Calculated properties

[r2SCAN] Ba2Ir2Al7In (space group P2/m): mixing energy relative to BaIrIn4 and BaIrAl4 in the Pmma structure = 59.61 meV atom⁻¹